Calculated properties

| Formula | System | Functional | r(Sn-Br) [Å] | r(Sn-I) [Å] | Angle Br-Sn-I [deg] |
|---|---|---|---|---|---|
| gaseous SnBrI⁻ | doublet, anion of: bromoiodotin | ωB97X-D3(BJ) | 2.621 | 2.801 | 97 |